Within r2SCAN, SrCuGe (P-6m2) is found to have an abs(CQ) for Cu of 21.4 MHz, a highest ν_NQR(Cu) of 10.7 MHz, a principal component of the electric field gradient at the germanium site of -1.95 ×10²¹ V/m², an asymmetry parameter of the electric field gradient at Ge of 0.00, an abs(CQ) for Ge of 9.23 MHz and a highest ν_NQR(Ge) of 1.54 MHz.
Within r2SCAN, TiNbRh2 (P4/mmm) is found to have an abs(CQ) for Nb of 16.9 MHz, a highest ν_NQR(Nb) of 2.82 MHz, a principal component of the electric field gradient at the rhodium site of -1.93 ×10²¹ V/m² and an asymmetry parameter of the electric field gradient at Rh of 0.00.
Within r2SCAN, Y3ZnGa3Ge2 (P-62m) is found to have an abs(CQ) for Ge of 52.0 MHz and a highest ν_NQR(Ge) of 8.66 MHz.
Within r2SCAN, kyawthuite (BiSbO4) is found to have an abs(CQ) for Sb of 50.9 MHz and a highest ν_NQR(Sb) of 15.0 MHz.